Computed values

HSE06 on r2SCAN geometries run on added W atom in a-SiCN:H (H content 39 at.%), q = +1, midgap Fermi level, mean over the most stable site in each supercell (remark: not checked against measurements; the glass is a bond-switching model) finished: insertion energy relative to an isolated W atom = -3.20 eV
HSE06 on r2SCAN geometries run on low-density amorphous InGaZnO₄ (5.24 g/cm³), In atom (bonded to 6 O; to 5 O without the defect; 2.60 Å from the defect) at interstitial H (charge +1; as a hydroxyl; nearest metals Ga at 2.4 Å, In at 2.6 Å, Zn at 2.7 Å, Ga at 2.9 Å and Zn at 3.4 Å) (remark: such values missed their lab check, which had only other elements; a learned potential made the glass; the sign means little, as η is near 1) finished: quadrupole coupling constant C_Q of ¹¹⁵In = 257 MHz
r2SCAN ΔSCF on r2SCAN+rVV10 geometries run on W(110) (clean surface), Pt atom (bonded to 4 C, and to 4 W of the surface) of intact adsorbed Pt(MeCp)Me3, θ = 0.88 nm⁻² (remark: not checked against measurements; partly dissociated, with a bond stretched by over 18%; at best metastable, as a reacted form is lower; less sure for a transition metal in a compound) finished: core-level Pt 4f7/2 binding-energy shift (relative to Pt bonded to 8 C in gaseous Pt(MeCp)Me3, after adding the adsorbate-free surface's work function) = -1.00 eV, initial-state part of the Pt 4f7/2 shift (relative to Pt bonded to 8 C in gaseous Pt(MeCp)Me3, after adding the adsorbate-free surface's work function) = 1.67 eV, final-state (screening) part of the Pt 4f7/2 shift (relative to Pt bonded to 8 C in gaseous Pt(MeCp)Me3, after adding the adsorbate-free surface's work function) = -2.67 eV
ωB97M-V/SMD//B3LYP-D4 run on second transition state in the aqueous cleavage of the Si-Si bond of SiF3-Si(SiH3)2GeH3 (a cluster model of SiGe) by HF, 3 further explicit waters, etchant at 1 mol/L, associative path; at this point: Si-O forms finished: Wiberg bond order between the central Si and the leaving Si = 0.84, partial charge on the central Si from IAO population analysis = 1.72 e, IAO charge on the leaving Si = -0.22 e, WBI of the forming Si–O bond = 0.09